First-principles data

1. Si vacancy with added H near the interface of HfO2/SiO2 on Si0.75Ge0.25(001) strained to Si, Si$_{0.75}$Ge$_{0.25}$ side, 3.1 Å from interface 1, i.e. the upper (001) face of Si$_{0.75}$Ge$_{0.25}$ meeting SiO$_{2}$: HISS (remark: one site in one model; the defect moves or rebonds away from this site; not checked against measurements) binding energy of H relative to a free H atom (positive if bound), charge state -2 before and after binding 2.57 eV
2. pristine GaN (10-10) facet, C atom (in C8H13Pt; bonded to 3 C, and to N of the surface) of reacted Pt(MeCp)Me3 (split into C8H13Pt (on Ga and N) and CH3 (on Ga)), surface concentration Γ = 1.01 nm⁻²: r2SCAN ΔSCF on r2SCAN+rVV10 geometries (remark: its lab check passed, but had no case like this; other products may be lower) C 1s binding energy (referenced to the vacuum level of the adsorbate-free surface, calibrated to one measured line) 291.60 eV